At the DFT-r2SCAN level, monoclinic ordered YSe0.2S0.8 in C2/m shows a formation energy per atom of -2.21 eV atom⁻¹.